Computed values

When Ru2NiAl3 [P4/mmm] (uniaxial strain ∥ [001]: -1.6%) is calculated with MS-B86bl, the D(E) averaged from about 0.2 eV below to about 0.2 eV above EF is 0.560 states/eV per atom, the strain-induced change in total energy is 2.881 meV/atom and the uniaxial stress (+ tensile, − compressive) is -4.369 GPa.
We ran DSH on MgCd3Zn2Te6 [P3m1] and found that its computed direct band gap is 2.099 eV.
When half-Heusler TiPtGe [F-43m] is calculated with optB88-vdW, the mean atomic volume is 18.1 Å³/atom.
We ran HSEsol on YSb2 [P4/nmm] (on the lattice of USb2) and found that its D(E) averaged from about 0.4 eV below to about 0.4 eV above EF is 0.547 states/eV per atom.
We ran LDA on Ge2Ga2Te5 [P-3m1] and found that its mean atomic volume is 25.2 Å³/atom.
When La2NiAlO6 [R-3] is calculated with MACE-MPA-0 (machine-learned potential), the mean atomic volume is 11.6 Å³/atom.
When W6PtRh [P4/mmm] (uniaxial strain ∥ [001]: -2%) is calculated with GGA-PBEsol, the D(E) averaged from about 0.2 eV below to about 0.2 eV above EF is 0.896 states/eV per atom, the strain-induced change in total energy is 3.258 meV/atom and the uniaxial stress (+ tensile, − compressive) is -3.136 GPa.
When Cd2Al3GaTe8 [C2] (on the lattice of Mg2Al3GaTe8) is calculated with GGA-PBEsol, the computed direct band gap is 1.512 eV.